Calculated properties

YRhZn3Cd in R3m was studied in HSE06 hybrid DFT (remark: doubtful: it includes the strain energy of another functional's geometry), where its formation energy referenced to the F-43m phases of YRhZn4 and YRhCd4 equals 25.99 meV per atom.

Within PET-OMat-S (machine-learned potential), YRhZn2Cd2 in Imm2 (remark: doubtful: the cell and its end members may not have kept one structure) is found to have a formation energy referenced to the F-43m phases of YRhZn4 and YRhCd4 of 39.18 meV per atom.